DFT results

alpha-aluminum oxide in R-3c, interstitial iron (Fe_{i}), charge +3, spin 1/2, about Ci symmetry, nucleus: Al with 6 O at 1.80 to 2.10 Å, 2.85 Å from the atom with the most spin, mean of 2 alike, the higher in isotropic coupling's size of 2 such by PBEsol on HSE06 geometries (remark: the isotropic part lacks core polarization) → ²⁷Al Fermi contact coupling A_iso 9.51 MHz, ²⁷Al anisotropic hyperfine constant b (A∥ = a + 2b) 1.42 MHz